DFT results

Crystal & Symmetry & Case & Theory & Remark & Result \\
\hline
Nb5CoRu5Pt & Imm2 & - & r²SCAN & doubtful: a missing or small moment may come from starting with too little spin, or none & heat of formation -0.27 eV per atom \\
Nb$_{6}$Mn$_{5}$Ru & Immm & V$_{\mathrm{Nb}}$ (q = 0) (next to 6 Mn, 6 Nb and 2 Ru), 24-atom cell & N12 & - & DOS within ~0.4 eV of E$_{F}$ 0.757 states/eV per atom \\
Pd$_{2}$GeSi & P4mm & (110) surface plane, 19.3 Å film & r²SCAN & - & E$_{surf}$ 0.72 J/m² \\
Rh2NiZn3 & P-3m1 & (10-10) surface, 7.2 Å film & HSE12s & doubtful: it includes the strain energy of another functional's geometry & E$_{surf}$ 2.04 J/m² \\